{"compound": "NbIrP", "space_group": "P-62m", "method": "GGA-PBEsol", "remark": "doubtful", "resistivity from phonons at 300 K (in the basal plane) [μΩ cm]": 190.1, "resistivity from phonons at 300 K (along c) [μΩ cm]": 204.7, "electron-phonon coupling constant λ": 0.826, "electrons' mean free path at 300 K [nm]": 1.811}
{"compound": "NbVW", "space_group": "P-3m1", "method": "PET-MAD-S 1.6 (machine-learned potential)", "formation energy [eV/atom]": -0.04}
{"compound": "SnHgS₂", "space_group": "P3m1", "system": "+1% axial strain in the [11-20] direction", "method": "HSE", "energy relative to the unstrained cell [meV/atom]": 0.648, "uniaxial stress, positive in tension [GPa]": 0.682}
{"compound": "LaHf₂Cd₃In₆", "space_group": "C2/m", "method": "SOGGA", "density of states within about 0.4 eV of the Fermi level [states/eV per atom]": 0.373}
{"compound": "AgCu", "space_group": "Pm-3m", "system": "constrained to the PdCu lattice", "method": "r²SCAN", "mean distance to the nearest neighbour [Å]": 2.580, "mean distance from the Ag site to its 8 nearest neighbours [Å]": 2.580}
{"compound": "CaCdHf₂O₆", "space_group": "Imm2", "method": "r2SCAN+D3(BJ)-ATM", "electron effective mass [m_e]": 0.47}
{"compound": "TiMoTe4", "space_group": "P-6m2", "method": "LDA", "bulk modulus [GPa]": 46}
{"compound": "Mg₂Zn₄Se₄STe", "space_group": "P1", "method": "r²SCAN", "static dielectric constant": 8.7}
{"compound": "HP3-SiS₂", "system": "+2.25% axial strain in the [110] direction", "method": "PET-OMat-S (machine-learned potential)", "energy relative to the unstrained cell [meV/atom]": 0.948, "uniaxial stress, positive in tension [GPa]": 0.569}
{"compound": "AlY₄Ga₃", "space_group": "P4/mmm", "method": "HSE", "density of states within about 0.2 eV of the Fermi level [states/eV per atom]": 0.369}
{"compound": "GaBAs2", "space_group": "R3m", "method": "PBEsol on HSE06 bands with spin–orbit coupling", "remark": "doubtful: the result may have an error that comes from the set-up or the analysis", "electron mobility at 300 K (mean over directions) [cm²/(V s)]": 254.5, "electron mobility at 300 K (in the basal plane) [cm²/(V s)]": 261.9, "electron mobility at 300 K (along c) [cm²/(V s)]": 239.7, "electron mobility at 300 K (in the strained plane, on average) [cm²/(V s)]": 250.8, "electron mobility at 300 K (normal to the strained plane) [cm²/(V s)]": 261.9, "hole mobility at 300 K (mean over directions) [cm²/(V s)]": 988.3}
{"compound": "Zr₄Mo", "space_group": "C2/m", "method": "EAM (force field)", "volume [Å³/atom]": 21.2}
{"compound": "Al3Ni2", "space_group": "Immm", "system": "+1% biaxial strain in the (100) plane", "method": "GGA-PBEsol", "volume [Å³/atom]": 13.2}
{"compound": "rock salt InSe", "method": "HSE", "volume [Å³/atom]": 25.1}
{"compound": "Hf₂Zr₂Se₅Te₃", "space_group": "Pm", "method": "optPBE-vdW", "volume [Å³/atom]": 28.8}
{"compound": "YSe2", "space_group": "C2/m", "method": "GGA-PBEsol", "volume [Å³/atom]": 25.6}